| compound | space group | theory | result |
|---|---|---|---|
| monoclinic As1 Au3 Cd2 O6 | C2/m, #12 | HSE12s | computed lowest direct bandgap 1.076 eV |
| tetragonal Cu3 Ni3 Ru1 | I4mm, #107 | PBEsol | average DOS within approximately ±0.2 eV of the Fermi level 1.094 states/eV per atom; spin polarization near EF -45.03 %; largest atomic spin magnetic moment 0.563 μ_B |
| orthorhombic Fe3 Ni7 Pd1 Pt1 | Pmmm, #47 | EAM (force field) | volume 11.7 Å³ per atom |
| cubic Cd1 Pd7 | Fm-3m, #225 | PBEsol | K0 186 GPa |